According to r2SCAN with HSE06 band edges, S vacancy in AgGaSiS4 (space group I-4) has a zero phonon line (hole capture at charge -1) of 2.21 eV, a relaxation energy (hole capture at charge -1) of 0.36 eV, a mean phonon energy (hole capture at charge -1) of 34 meV, a lower bound on the Huang Rhys factor (hole capture at charge -1) of 10.5, a classical barrier to nonradiative capture (hole capture at charge -1) of 2.34 eV and an emission peak if radiative (hole capture at charge -1) of 1.84 eV.
At the r²SCAN level, the double perovskite IrNd2NaO6 (010) surface (terminated by O over O) shows a surface energy of 1.4 J/m2.
At the DD-RSH-CAM level, O vacancy in C14H8Cu2N6O (space group C2/c) shows a transition level above valence band (0/-1) of 2.39 eV and a transition level below conduction band (0/-1) of 1.29 eV.
At the r2SCAN+U level, the (001) surface of Fe(SeO3)F (space group P21/c) (ending in O over Se) shows a surface energy of 0.4 J/m2.
At the HSE level, B migration by the vacancy mechanism in In2O3 (space group Ia-3) (bixbyite, on In's site, paired with a vacancy of In, charge -3) shows a migration barrier (in all three dimensions) of 2.22 eV and a top of the highest hop in which the guest moves of 2.16 eV.
According to r2SCAN with HSE06 band edges, C_N in pyrite-type SiN2 (remark: further charges may be stable) has a transition level above valence band (0/-1) of 1.32 eV and a transition level below conduction band (0/-1) of 5.42 eV.
According to r²SCAN, a (001) slab of iridium zinc boride Ir4ZnB3 (space group Pmmm) (terminated by a half layer of Zn over Ir, B and Ir) has a work function of 3.9 eV.
According to r²SCAN, the (10-11) surface of 4H-BaRhO3 (space group P63/mmc) (ending in Rh over O) has a work function of 3.8 eV.